crystal & space group & theory & result & expt. \\
\hline
monoclinic VLiO₃ & C2/c, monoclinic & r2SCAN meta-GGA & volumetric mass density 3.03 g cm⁻³; energy relative to the most stable decomposition products -4 meV per atom; cohesive energy (E_coh) 5.48 eV/atom & density 3.0005 g/cm³ (monoclinic) \\
InDy₂Ge₂ & P4/mbm, tetragonal & r2SCAN meta-GGA & volumetric mass density 8.63 g cm⁻³; energy relative to the most stable decomposition products -1 meV per atom; total DOS at the Fermi energy 0.45 per eV per atom & - \\
CuGeBO₄ & I-4, tetragonal & r2SCAN meta-GGA & volumetric mass density 4.71 g cm⁻³; energy relative to the most stable decomposition products 121 meV per atom; cohesive energy (E_coh) 5.32 eV/atom & - \\
TiGeO₄ & I4₁md, tetragonal & r2SCAN meta-GGA & volumetric mass density 5.17 g cm⁻³; energy relative to the most stable decomposition products 50 meV per atom; cohesive energy (E_coh) 5.84 eV/atom & - \\